DFT results

Formula  Case  Functional  Remark  Result
CH3 adsorbed on Si-terminated CoSi2(111) with 4.0 Cp groups per nm² adsorbed beforehand  in-plane cell area 1.49 nm²  rev-vdW-DF2  the layer has a lower arrangement that the search missed  net charge of the adsorbed species by Bader analysis -0.65 e; change in surface work function after adsorption -0.03 eV; harmonic ν_max of the adsorbate 3029 1/cm
a-In-Ga-O (cation ratio In:Ga = 3:1)  O atom (bonded to 3 In and 1 Ga; 2.69 Å from the defect) at interstitial H (charge -1; as a hydroxyl; nearest metals In at 2.5 Å, Ga at 2.7 Å, In at 2.8 Å, In at 2.8 Å and In at 3.1 Å)  r2SCAN meta-GGA  such values missed their lab check; a learned potential made the glass; metals trap two of the electrons, and in HSE06 such forms are almost never as stable as charge +1  ¹⁷O C_Q 2.72 MHz; asymmetry parameter η of the electric field gradient tensor 0.45